DFT results

zinc-blende GaSb (F-43m), vacancy of Ga next to a vacancy of Sb, charge 0, atom: Sb with 4 Ga at 2.62 to 2.69 Å, 4.4 Å from the defect by HSE06 ΔSCF on r²SCAN geometries (remark: such values missed their lab check, which had only other elements; one k-point can split like atoms by about 0.3 eV) → Sb 3d binding energy shift with respect to the pristine bulk 0.25 eV